Within PBEsol, the (100) surface plane of Ag2NiSn intermetallic in Pmn21 (4.6 Å film) is found to have a work function of 4.43 eV.

Within PBEsol, the (0001) surface plane of WPb2 intermetallic in P6222 (7.6 Å film) is found to have a work function of 4.27 eV.

The (11-20) surface plane of manganese monoantimonide (MnSb) in P63/mmc (6.0 Å film) was studied in PBEsol, where its work function equals 4.38 eV.

the bcc molybdenum (001) surface (7.9 Å film) was studied in WC, where its work function equals 4.03 eV. Experimentally, it has a work function of 4.53 eV (bcc, single crystal, (001) face).

the Si2GeSn (010) surface in Cm (5.1 Å film) was studied in revPBE, where its work function equals 4.04 eV.

The (100) surface plane of cobalt hafnium silicide Co2HfSi2 in I4/mmm (3.7 Å film) was studied in PBE, where its work function equals 4.66 eV.

Within PBEsol, Al on the Ti site in a sheet of titanium disulphide (TiS2) (14.3% Al) is found to have a work function of 6.30 eV.

The (010) surface plane of WMo intermetallic in Cmmm (9.0 Å film) was studied in PBE, where its work function equals 4.73 eV.

A two-dimensional crystal of Mo2SeTe3 in Pm (1 layer) was studied in PBE+D3(BJ) (remark: doubtful), where its work function equals 4.77 eV.

the W4BO (100) surface in I-4m2 (6.5 Å film) was studied in PBE, where its work function equals 4.45 eV.

the Ti4CN (100) surface in I-4m2 (4.2 Å film) was studied in r²SCAN, where its work function equals 3.54 eV.

The (100) surface plane of yttrium scandium indium nitride YSc2In2N5 in C2/m (19.0 Å film) was studied in PBE, where its work function equals 4.99 eV.

Within PBE, a thin film exposing the (10-10) face of tantalum molybdenum nitride TaMo3N4 (about 7 Å thick, with C for the outermost N) is found to have a work function of 4.82 eV.

the hcp elemental ruthenium (10-10) surface (4.6 Å film) was studied in LDA, where its work function equals 5.22 eV. As measured, it has a work function of 4.6 eV (single crystal, (10-10) face, recommended from several methods).

Within LDA, the (10-10) surface of Pd2Si in P-62m (5.6 Å film) is found to have a work function of 5.01 eV. In experiments on Pd2Si (P-62m), the work function is 5.1 eV (approximate mid-value of reported values).

A two-dimensional crystal of NbW2S3Se3 was studied in PBEsol, where its work function equals 5.51 eV.